At the r2SCAN+rVV10 level, the (001) surface of tetragonal CoCaF4 (space group I4_1/a) (10.9 Å thick film) shows a VBM depth below vacuum of 5.8 eV.

According to optB88-vdW, orthorhombic BiSbV2O8 (space group Pnc2) (remark: doubtful: it includes the strain energy of another functional's geometry) has a ΔHf of -2.1 eV atom⁻¹.

At the hybrid DFT (HSE06) level, Cs2Fe4Sb3P (space group Amm2) shows an electronic DOS in a window of about ±0.4 eV centered on the Fermi energy of 0.381 states/eV per atom, a spin polarization near the Fermi level of 67.35 % and a largest local magnetic moment (spin contribution) of 2.697 μ_B.

At the DFT (r2SCAN) level, Pb on the In site (Pb_In) (4-fold site) in triclinic In2Pt2Sr (space group P-1) (1 out of 12) shows a lattice parameter along the a axis of 4.607 angstrom, a length of lattice vector b of 4.886 angstrom, a length of lattice vector c of 10.50 angstrom, a mean distance between the dopant and its 4 nearest neighbours of 2.792 angstrom and a ΔV_atom/V_atom of 0.585 %.

According to DFT (PBEsol), triclinic W3Cr3B8 (space group P-1) has a density ρ of 10.71 g cm⁻³, an avg. NN distance rNN of 1.965 angstrom, a lattice parameter along the a axis of 4.275 angstrom, a length of lattice vector b of 4.295 angstrom, a length of lattice vector c of 7.038 angstrom and an average distance between Cr and its 7 nearest neighbours of 2.258 angstrom.

According to LC-ωPBE, monoclinic CuAsO4 (space group C2/c) (remark: doubtful) has a calculated largest gap near EF of 8.269 eV.

At the DFT (r2SCAN) level, a neutral H interstitial in Pt5GaAs (space group P4/mmm) (28-atom cell, from the pure elements) shows a formation enthalpy of 2.3 eV.

According to TASK, Ga on the Hg site (Ga_Hg) in cubic Hg3BeTe4 (space group P-43m) (1 out of 12) has a calculated largest gap near EF of 0.700 eV and a calculated HOMO-LUMO gap of 0.000 eV.